Simulation summary

Calculations on Bi incorporated on the Sn sublattice in rhombohedral Rb2Sn2O3 (space group R-3m) (25% Bi substitution) with DFT (LDA) (remark: doubtful) yield a net spin moment of the cell of 0.000 μB and a largest spin moment on one atom of 0.000 μB.
With DFT (LDA), we obtain for Sb incorporated on the Mg sublattice in tetragonal MgZn2WN4 (space group I-42m) (substitution level 1/5) a net spin moment of the cell of 1 μB and a largest spin moment on one atom of 0.336 μB.
Calculations on Ir incorporated on the Mg sublattice in geikielite (magnesium titanate) (space group R-3) (substitution level 1/8) with DFT (PBEsol) (remark: doubtful) yield a net spin moment of the cell of 0.483 μB and a largest spin moment on one atom of 0.102 μB.
Calculations on a neutral C interstitial in CoPt6Sn (space group P4/mmm) (32-atom cell) with DFT (r2SCAN) (remark: doubtful) yield a net spin moment of the cell of 1.325 μB.
Calculations on Sc incorporated on the Sn sublattice in cubic lanthanum stannate (La2Sn2O7) (space group Fd-3m) (substitution level 1/8) with r2SCAN+D3(BJ)-ATM yield a net spin moment of the cell of 1 μB and a largest spin moment on one atom of 0.090 μB.
Calculations on triclinic H2MnPO5 (space group P-1) with DFT (PBEsol) yield a net spin moment of the cell of 16 μB and a largest spin moment on one atom of 3.319 μB.
Calculations on a neutral La interstitial in trigonal La2H2Cl3I (space group P3m1) (32-atom supercell) with r2SCAN+D3(BJ) yield a net spin moment of the cell of 3 μB and a largest spin moment on one atom of 0.351 μB.
Calculations on Pb incorporated on the Ag sublattice in tetragonal AgCuAsO4 (space group I-4) (substitution level 1/4) with AM05 yield a net spin moment of the cell of 2.938 μB and a largest spin moment on one atom of 0.434 μB.